{"compound": "vacuum-separated Hf0.5Zr0.5O2 (-111) slab containing 5 cation layers and constructed from the monoclinic structure (space group P21/c)", "system": "Hf/Zr alternating plane by plane, after adsorption of 4 HF per side per 44 Å² cell", "method": "r²SCAN+rVV10", "remark": "not checked against measurements", "surface stress σs parallel to the 6.73 Å side of the cell (+ tensile, − compressive) [N/m]": -0.36, "surface stress f⊥ (perpendicular to the 6.73 Å cell edge, positive for tension) [N/m]": -0.57, "surface shear stress magnitude along the 6.73 Å cell vector [N/m]": 0.18}